First-principles data

1. MoAu2 [Immm]: PBEsol density of states within about 0.2 eV of the Fermi energy 1.214 states/eV per atom, average electron speed at the Fermi level 2.792 10⁵ m/s, Hill shear modulus 54.45 GPa, Young's modulus (Voigt–Reuss–Hill average) 150.8 GPa, polycrystalline Poisson's ratio ν (Hill average) 0.385, longitudinal sound velocity v_l (polycrystalline) 4.176 km s⁻¹
2. Lu2IrCo [P4/mmm], at 2.5 GPa: PBEsol (remark: doubtful: the k-mesh, or the interpolation on it, may be too coarse) density of states within about 0.2 eV of the Fermi energy 0.406 states/eV per atom
3. FeZnPb2O6 [R3]: AM05+U density of states within about 0.2 eV of the Fermi energy 0.204 states/eV per atom, near-E_F spin polarization -67.67 %, largest on-site spin moment 4.271 Bohr magnetons
4. Ce4CuPt3In2 [Amm2]: r2SCAN density of states within about 0.2 eV of the Fermi energy 1.754 states/eV per atom
5. W5Nb4 [I4/mmm, #139], +2.4% uniaxial strain along [110]: r2SCAN density of states within about 0.2 eV of the Fermi energy 0.567 states/eV per atom, E_strained − E_unstrained 5.686 meV atom⁻¹, σ (uniaxial, tension positive) 4.748 GPa
6. BiAgSr2 [P4/mmm, #123], started as P4/mmm (form 2): N12 density of states within about 0.2 eV of the Fermi energy 0.339 states/eV per atom, average electron speed at the Fermi level 5.526 10⁵ m/s, E − E(P4/mmm, form 1) -37.67 meV atom⁻¹
7. Cu4Ca3Sr [P3m1, #156], +2% uniaxial strain along [1-100]: HSE06 density of states within about 0.2 eV of the Fermi energy 0.439 states/eV per atom
8. AlPtCoTi [F-43m, #216]: LDA density of states within about 0.2 eV of the Fermi energy 1.017 states/eV per atom, average electron speed at the Fermi level 2.376 10⁵ m/s, near-E_F spin polarization -16.46 %, largest on-site spin moment 0.728 Bohr magnetons